DFT results

With DFT-PBEsol, we obtain for GaAl7N8 (Pmm2) (+1.5% uniaxial strain along [001], other dimensions held) (remark: doubtful) a m_h* (harmonic average over directions) of 1.091 mₑ.